Within r2SCAN+rVV10, the C6H8CdI2N4 (201) surface (C2/c) (H termination above H (out of NH), C, C, a half layer of I, C, N (out of NH), H and N) is found to have an energy of filled surface states above the top of the valence band of 0.19 eV and an isotropic part of the surface stress tensor (positive for tension) of 0.0 N/m.
A statistically disordered mixed crystal of Zn0.857Ge0.143Te (F-43m) was studied in r2SCAN+rVV10, where its atomic volume equals 29 Å³/atom.
Within DFT-r2SCAN, a silicon atom occupying an aluminum lattice site complexed with a titanium atom occupying an aluminum lattice site in α-aluminium oxide is found to have a charge-state transition level (+/2+) referenced to the VBM of 3.13 eV, a charge-state transition level (0/+) referenced to the VBM of 5.08 eV, an acceptor ionization energy (−/0) of 6.24 eV, a charge-state transition level (2−/−) referenced to the VBM of 6.60 eV, a charge-state transition level (3−/2−) referenced to the VBM of 7.14 eV and a charge-state transition level (4−/3−) referenced to the VBM of 7.24 eV.
Within r2SCAN+rVV10 with HSE06 band edges, a carbon atom occupying an antimony lattice site in ordered Ca3SbAs0.5P0.5 (P2_1/c) (at the chemical potential limit most favorable to the defect) (remark: further charges may be stable) is found to have a defect formation energy at mid-gap of 4.07 eV.